Simulation summary

Task: estimate the r2SCAN+rVV10 result for K2Zr7Cl18 [P-1].
Answer: electrons per atom (filled shells, K 3p) 6.0, band centre from the valence band top (filled shells, K 3p) -14.69 eV, electrons per atom (filled shells, Zr 4d) 2.8, electrons per atom (filled shells, Cl 3p) 5.4 and band centre from the valence band top (filled shells, Cl 3p) -4.67 eV

Q: What does r2SCAN+rVV10 give for C14H15ClO2S [No. 2]?
A: The electrons per atom (filled shells, C 2p) is 2.8, the band centre from the valence band top (filled shells, C 2p) is -4.87 eV, the electrons per atom (filled shells, H 1s) is 0.7, the band centre from the valence band top (filled shells, H 1s) is -5.26 eV, the electrons per atom (filled shells, O 2p) is 4.5 and the band centre from the valence band top (filled shells, O 2p) is -3.99 eV.

Q: What does r²SCAN give for RbSr2F6 [No. 69]?
A: The electrons per atom (filled shells, Rb 4p) is 6.0, the band centre from the Fermi level (filled shells, Rb 4p) is -6.73 eV, the electrons per atom (filled shells, F 2p) is 5.7 and the band centre from the Fermi level (filled shells, F 2p) is -1.21 eV.

Q: What does r²SCAN give for AgPdSbS3 [No. 19]?
A: The electrons per atom (filled shells, Sb 5p) is 2.4, the electrons per atom (filled shells, S 3p) is 4.6 and the band centre from the valence band top (filled shells, S 3p) is -3.33 eV.

Task: estimate the r²SCAN result for Ba2CmO4 [No. 55].
Answer: electrons per atom (filled shells, Ba 5p) 5.9, band centre from the valence band top (filled shells, Ba 5p) -11.50 eV, electrons per atom (filled shells, Cm 6d) 1.4, band centre from the valence band top (filled shells, Cm 6d) -2.76 eV, electrons per atom (filled shells, Cm 5f) 6.9 and band centre from the valence band top (filled shells, Cm 5f) -1.79 eV

Q: What does r²SCAN give for ZrZnSi [No. 187]?
A: The electrons per atom (filled shells, Zr 4d) is 3.5, the band centre from the Fermi level (filled shells, Zr 4d) is -2.44 eV, the electrons per atom (filled shells, Zn 3d) is 9.9, the band centre from the Fermi level (filled shells, Zn 3d) is -8.32 eV, the electrons per atom (filled shells, Si 3p) is 3.5 and the band centre from the Fermi level (filled shells, Si 3p) is -3.76 eV.

Q: What does r²SCAN give for Nb2Cr3B4 [No. 14]?
A: The electrons per atom (filled shells, Nb 4d) is 4.1, the band centre from the Fermi level (filled shells, Nb 4d) is -3.61 eV, the electrons per atom (filled shells, Cr 3d) is 5.1, the band centre from the Fermi level (filled shells, Cr 3d) is -2.74 eV, the electrons per atom (filled shells, B 2p) is 2.5 and the band centre from the Fermi level (filled shells, B 2p) is -4.25 eV.

Q: What does r²SCAN give for CaRhIn4 [Cmcm]?
A: The electrons per atom (filled shells, Rh 4d) is 8.5, the band centre from the Fermi level (filled shells, Rh 4d) is -2.21 eV, the electrons per atom (filled shells, In 5s) is 1.2, the band centre from the Fermi level (filled shells, In 5s) is -5.48 eV, the electrons per atom (filled shells, In 5p) is 2.1 and the band centre from the Fermi level (filled shells, In 5p) is -2.93 eV.

Q: What does r²SCAN give for SrCa2Rh6P6 [Immm]?
A: The electrons per atom (filled shells, Rh 4d) is 8.3, the band centre from the Fermi level (filled shells, Rh 4d) is -3.75 eV, the electrons per atom (filled shells, P 3p) is 3.7 and the band centre from the Fermi level (filled shells, P 3p) is -4.94 eV.

Task: estimate the r²SCAN result for Ag5Au12Ga2 [C2/m].
Answer: electrons per atom (filled shells, Ga 4p) 2.6 and band centre from the Fermi level (filled shells, Ga 4p) -4.27 eV

Q: What does r2SCAN+rVV10 give for C5H12BrNO [No. 11]?
A: The electrons per atom (filled shells, C 2p) is 2.9, the band centre from the valence band top (filled shells, C 2p) is -5.34 eV, the electrons per atom (filled shells, H 1s) is 0.7, the band centre from the valence band top (filled shells, H 1s) is -5.56 eV, the electrons per atom (filled shells, O 2p) is 4.5 and the band centre from the valence band top (filled shells, O 2p) is -3.71 eV.

Task: estimate the r²SCAN result for RhPdGe [No. 216].
Answer: electrons per atom (filled shells, Rh 4d) 8.4, band centre from the Fermi level (filled shells, Rh 4d) -2.26 eV, electrons per atom (filled shells, Pd 4d) 9.3, band centre from the Fermi level (filled shells, Pd 4d) -3.34 eV, electrons per atom (filled shells, Ge 4s) 1.4 and band centre from the Fermi level (filled shells, Ge 4s) -9.48 eV